{"compound": "Pt(111)/w-Al0.67Sc0.33N(0001)/Pt(111) capacitor in short circuit", "system": "8 cation planes thick, ordered alloy with zigzag chains of the rarer cation, fcc Pt strained to fit the film, single domain, with 1/3 O added for each outermost cation at its top interface, polarized toward the top interface, at the interface that the polarization points toward", "method": "r2SCAN+rVV10", "remark": "not checked against measurements; an interface reacted", "greatest out-of-plane protrusion of the film's O atoms past its interfacial cation layer [Å]": -0.69}
{"compound": "shorted metal-ferroelectric-metal structure of Pca2_1 HfO2(001) with W(110) as top and bottom electrodes", "system": "8 cation planes thick, bcc W strained to fit the film, abrupt single-domain model, polarization counted from cubic fluorite, with 1/2 N added for each outermost cation at its top interface, polarized away from the top interface, at the interface that the polarization points away from", "method": "r2SCAN+rVV10", "remark": "not checked against measurements", "greatest out-of-plane protrusion of the film's O atoms past its interfacial cation layer [Å]": 1.60}